Calculated properties

- Mo1 S1 Se9 Ta4 (space group Cm, no. 8), As replacing Se (AsSe) (site 9 of 9), 1 in 27: rVV10 mean density of states in a window of roughly ±0.4 eV centred on E$_{F}$ 0.651 states/eV per atom
- Ga3 Pd1 Sc2 (space group P6$_{3}$/mmc, no. 194), (10$\bar{1}$0) surface plane, 9.1 Å film: GGA-PBEsol WF 3.53 eV